First-principles data

HSE06 hybrid DFT run on delafossite CuAlO₂ (#166) finished: calculated energy band gap = 3.48 eV
Stillinger-Weber (force field) run on Cd₄Zn₂Se₅Te (#156), at 2 GPa finished: lowest zone-center optical phonon frequency (negative if imaginary) = 32.32 cm-1
MS-PBEl run on Ba₂LaPt₃Sn₃ (#155) finished: volume = 27.8 A^3/atom
DFT (PBEsol) run on K₂MgSiS₄ (#121) (remark: doubtful) finished: electron band mass = 0.30 m0
DFT (PBEsol) run on InAl2N3 (Cc) finished: calculated direct band gap = 2.036 eV
PET-OMAD-S (machine-learned potential) run on TaW₂B₆ (#166) finished: volume = 8.8 A^3/atom
MACE-MPA-0 (machine-learned potential) run on PbSi₄O₉ (#5) finished: ΔE_f = -2.66 eV atom⁻¹
r2SCAN meta-GGA run on SnGe (P-3m1) (remark: without LO-TO splitting) finished: maximum zone-center phonon frequency (no LO-TO splitting) = 237 cm-1
MACE-MPA-0 (machine-learned potential) run on BaAs₂Bi (#12) finished: volume = 31.8 A^3/atom
DFT (PBEsol) run on Hf₃TiP₄ (#156), at 2.5 GPa finished: volume = 16.6 A^3/atom
DFT (PBEsol) run on BeMg₃Te₃S (#8) (remark: doubtful) finished: electron band mass = 0.21 m0
PET-OMAD-S (machine-learned potential) run on Nb₂VRh (#123), (001) in-plane biaxial strain of +4.5%, no out-of-plane cell relaxation finished: strain energy = 76.85 meV per atom, average in-plane stress (tensile positive) = 16.30 GPa